Calculated properties

With optB88-vdW, we obtain for a neutral indium vacancy (site 5 of 5) in In$_{5}$Ga$_{3}$Te$_{4}$Se$_{4}$ (space group No. 8) (48-atom cell) (remark: doubtful: the moment doesn't fit the electron count, so bands are partly filled on this k-mesh) a M$_{tot}$ per cell of 0.561 μB and a largest local magnetic moment (spin contribution) of 0.098 μB.
Calculations on the (010) surface of MgLa$_{3}$Pt$_{2}$AuIn$_{2}$ (space group No. 38) (13.2 Å film) with PBEsol yield a calculated energy gap of 0.00 eV.
Calculations on CaLa$_{2}$Zn (space group No. 71) with PET-OMat-S (machine-learned potential) yield a V/N of 32.1 Å³/atom.
Calculations on PtCoMn$_{4}$ (space group No. 11) with PBEsol (remark: doubtful) yield a net spin moment of 0.06 μ_B/atom.
With PBEsol, we obtain for MgZn$_{4}$S$_{3}$Te$_{2}$ (space group No. 160) a lowest zone-center optical phonon frequency (negative if imaginary) of 23.39 1/cm.
With HSE12s, we obtain for a 2D sheet of PbMn$_{2}$I$_{6}$ (space group No. 12) (2 layers) an ionization potential of 6.66 eV.
With r²SCAN, we obtain for gold-site copper in Ca$_{2}$AuAg (space group No. 225) (1 in 8) a mean density of states in a window of roughly ±0.4 eV centred on E$_{F}$ of 0.608 states/eV per atom.
With PBEsol, we obtain for BaSr$_{3}$Ge$_{2}$As$_{4}$ (space group No. 4) a median ħω of optical transitions of 2.740 eV and an energy relative to the composition-weighted average of Ba$_{2}$GeAs$_{2}$ and Sr$_{2}$GeAs$_{2}$ in their P21/c forms of 6.036 meV per atom.